| Formula | Space group | Functional | Result |
|---|---|---|---|
| InTi₄Se₈ | F4̄3m | HSE | calculated min. direct gap 1.22 eV |
| CrNiPd₂ | P4/mmm | r²SCAN | avg. Bader vol. (Cr) 10.4 Å^3; avg. Bader vol. (Ni) 11.9 Å^3; avg. Bader vol. (Pd) 16.2 Å^3 |
| Rh2Pt | Immm | r²SCAN | ρλ product along the least favorable axis 3.90 ×10⁻¹⁶ Ω m² |
| Nb₂Si | P6̄2m | r²SCAN | modulus of elasticity in shear 69.1 GPa; E 185 GPa; Poisson coefficient 0.34; ρ 7.19 g cm⁻³; bulk modulus (K) 194 GPa; universal anisotropy index A^U 0.69 |